DFT results

| compound | space group | theory | remark | result | lab value |
|---|---|---|---|---|---|
| In3Ga8Sn | P3m1 | r2SCAN meta-GGA | - | width of hyperbolic range 0.00 eV; mean interband ε2 from 800 to 2500 nm 112 | - |
| SrTiO₃ | No. 148 | HSE06 hybrid DFT | - | calculated band gap 5.4 eV | SrTiO3 (perovskite): band gap = 3.2 eV (indirect, approximate) |
| K₂NaBiBr₆ | No. 14 | r2SCAN+rVV10 | - | distance to the next valence band 0.00 eV | - |
| S | Cc | r2SCAN+rVV10 | elastically unstable | elastic constant (C46) 5.0 GPa | - |
| TlGeBr₃ | No. 62 | r2SCAN+rVV10 | - | field gradient Vzz (Tl) -3.51 ×10²¹ V/m²; field gradient's asymmetry (Tl) 0.94; field gradient Vzz (Ge) -4.61 ×10²¹ V/m²; field gradient's asymmetry (Ge) 0.22; quadrupole coupling size (Ge) 21.9 MHz; highest NQR line (Ge) 3.63 MHz | - |
| Ba₂RuPtGa₆ | No. 166 | r2SCAN meta-GGA | - | electrons per atom (filled shells, Ba 5p) 5.9; band centre from the Fermi level (filled shells, Ba 5p) -13.95 eV; electrons per atom (filled shells, Ru 4d) 7.6; band centre from the Fermi level (filled shells, Ru 4d) -2.56 eV; electrons per atom (filled shells, Pt 5d) 9.0; band centre from the Fermi level (filled shells, Pt 5d) -3.92 eV | - |
| Cs₂MgBe₂Se₄ | No. 12 | r2SCAN+rVV10 shifted to the HSE06 gap | - | refractive index at long wavelengths 2.20; electronic permittivity 4.84; refractive index at 589 nm 2.29; birefringence at long wavelengths 0.028; birefringence at 589 nm 0.031; Abbe number 19 | - |
| ScTa₂B₆ | No. 191 | r2SCAN meta-GGA | - | resistivity times mean free path along worst axis 10.5 ×10⁻¹⁶ Ω m² | - |